Computed values

According to PBEsol, YB2 (yttrium diboride) (I4/mmm) (in the YC2 lattice) has a mean nearest-neighbour (NN) spacing of 1.785 Å and a mean distance between the B site and its first-shell neighbors of 1.521 Å.